NpSi₃ in P4/mmm, tetragonal, +0.8% biaxial strain parallel to (001) / r2SCAN meta-GGA / density of electronic states g(E) within roughly 0.4 eV on either side of the Fermi level 0.672 states/eV per atom / largest on-site spin moment 2.959 μB / strain energy Es 1.405 meV per atom / average in-plane normal stress (+ tensile, − compressive) 1.865 GPa
ZrNbZn₆ in Amm2, orthorhombic / DFT (PBEsol) / density of electronic states g(E) within roughly 0.4 eV on either side of the Fermi level 0.515 states/eV per atom / energy relative to the ordered P4/mmm structure 0.119 meV per atom
CuFeS₂ in I4̄, tetragonal, ε_[001] = +4.5%, uniaxial / DFT (PBEsol) / net magnetization 0.0 μ_B/atom
ScBiO₃ in Pm3̄m, cubic / r2SCAN meta-GGA / calculated density 7.616 g/cm^3 / mean nearest-neighbor separation 2.186 Å / cell length a 4.038 Å / mean distance d_avg of the 6 nearest atoms from the Sc site 2.019 Å
ordered Hg₀.₄Mg₀.₆Se in R3m, rhombohedral / r2SCAN meta-GGA / harmonic average of the effective mass of holes over crystal directions 0.217 m_e
C₃H₆N₈ in P1̄, triclinic / r2SCAN meta-GGA (remark: doubtful) / average electron effective mass 4.11 m_e
Ca2Co3PdGe2P2 in C2 / DFT-LDA / density of electronic states g(E) within roughly 0.2 eV on either side of the Fermi level 0.710 states/eV per atom / spin polarization around the Fermi energy 5.31 % / largest on-site spin moment 0.513 μB
Bi2RuAlO6 in R-3, +1.5% biaxial strain in the (0001) plane / r2SCAN meta-GGA / net magnetization 0.1 μ_B/atom
ordered Sn₀.₅Ge₁.₅Pb₃ in Imm2, orthorhombic / DFT (PBEsol) / average volume per atom 35 Å^3/atom
CoIrPt₄ in Cmmm, orthorhombic / DFT (PBEsol) / average volume per atom 14 Å^3/atom
Co₃AgAl₄ in P4/mmm, tetragonal, at 6 GPa / HSE06 hybrid DFT / calculated bandgap energy 0.0 eV
Cd6S5Te in R3, +1% uniaxial strain along [1-100] / r2SCAN meta-GGA / average volume per atom 27 Å^3/atom
Ti₅WC₂ in Pm, monoclinic / DFT (PBEsol) / average volume per atom 14 Å^3/atom
CoAu3 in I4/mmm / DFT (PBEsol) (remark: not the ground state) / bulk modulus B 176 GPa
ZrHfCrC in P-6m2 / MS0 / density of electronic states g(E) within roughly 0.2 eV on either side of the Fermi level 0.719 states/eV per atom / spin polarization around the Fermi energy -16.53 % / largest on-site spin moment 1.782 μB
A15 V₃Pd, ε_[111] = +0.5%, uniaxial / DFT (PBEsol) / density of electronic states g(E) within roughly 0.2 eV on either side of the Fermi level 1.609 states/eV per atom / strain energy Es 0.184 meV per atom / tension-positive uniaxial stress 0.897 GPa